Computed values

Compound & Space group & Method & CBM effective mass [m0] \\
\hline
C₁₂H₂₂N₄O₂ & Fdd2 & r2SCAN+rVV10 & 5.10 \\
C₁₃H₁₉NO₇ & P2₁ & r2SCAN+rVV10 & 8.40 \\
CsK₂AsS₄ & I4̄2m & r2SCAN+rVV10 & 0.96 \\
FeAlBr6 & Cm & r2SCAN+U+rVV10 & 13.00 \\